First-principles data

Task: estimate the HSE06 result for a sheet of Pt$_3$Se$_4$Te$_2$ (remark: doubtful).
Answer: IP 5.34 eV

Task: estimate the r2SCAN+rVV10 result for the (001) facet of MnSe$_2$O$_5$ [#15] (film thickness 7.6 Å).
Answer: IP 5.25 eV

Task: estimate the r2SCAN+D3(BJ)-ATM result for the (100) facet of ZrSnO$_4$ [#119] (film thickness 5.9 Å).
Answer: IP 6.58 eV

Task: estimate the PBEsol result for the (10-10) facet of ZnSnF$_6$ [#148] (film thickness 6.0 Å).
Answer: IP 8.65 eV